[DFT-LDA] tungsten phosphide (WP) in Fm-3m (remark: doubtful: it includes the strain energy of another functional's geometry): E − E(Pnma) = 800.9 meV per atom
[RPA@r²SCAN] OF₂ in Fm-3m: E − E(Pnma) = 1391 meV per atom
[MS-PBEl] hafnium silicide (HfSi) in F-43m: E − E(Pnma) = 1380 meV per atom
[DFT-LDA] ZrMoSi in P-62m (remark: doubtful: it includes the strain energy of another functional's geometry): E − E(Pnma) = 83.78 meV per atom
[SevenNet-0 (machine-learned potential)] vanadium sulfide (VS) in Fm-3m (remark: not the ground state): E − E(Pnma) = 344.1 meV per atom
[HSE06+D3(BJ)] zinc-blende HgO (remark: doubtful: it includes the strain energy of another functional's geometry): E − E(Pnma) = 153.7 meV per atom
[r²SCAN0] CO₂ in Pnma, orthorhombic Pna2_1 symmetry before relaxation (remark: doubtful: it includes the strain energy of another functional's geometry): E − E(Pnma) = -0.01 meV per atom